DFT results

rev-vdW-DF2 run on CH3CH(CH3)C(CH3)CH3 adspecies on the Al termination of RuAl(100) finished: net Bader charge on the adsorbate = -0.89 e, work function change on adsorption (one adsorbate per 1.07 nm²) = 0.08 eV, highest harmonic wavenumber of the adsorbate = 3016 cm-1
HSE06 ΔSCF on r2SCAN geometries run on diamond (C), Al at a substitutional site complexed with an interstitial H atom, charge 0, atom: C with 3 C at 1.49 to 1.52 Å and 1 Al at 1.72 Å, 1.7 Å from the defect (remark: such values missed their lab check) finished: core-level C 1s binding-energy shift (relative to the perfect crystal) = -2.08 eV
ωB97M-V/SMD//B3LYP-D4 run on the third intermediate in the aqueous cleavage of the Si-O bond of Si(OSiH3)2F-OSiH3 (a cluster model of SiO2) by F⁻, 3 further explicit waters, etchant at 1 mol/L, associative path; at this point: adduct finished: Si-O Wiberg bond order (bond to the leaving group) = 0.32, intrinsic atomic orbital charge on the central Si = 1.89 e, intrinsic atomic orbital charge on the leaving O = -0.83 e
DFT (r2SCAN) run on amorphous 2:2:1 indium-gallium-zinc oxide, O atom (bonded to 2 In and 1 Zn; 3.10 Å from the defect) at interstitial H (charge +1; as a hydroxyl; nearest metals Ga at 2.4 Å, In at 2.5 Å, Ga at 2.7 Å, Ga at 2.8 Å and In at 3.2 Å) (remark: not checked against measurements; a learned potential made the glass; without the cell's charged background, about 0.2 eV higher per unit of positive charge; with the core hole its sign may differ) finished: initial-state O 1s binding-energy shift (relative to its element's mean in the defect-free film) = -0.28 eV, initial-state O 1s binding-energy shift (relative to the same atom without the defect) = 0.07 eV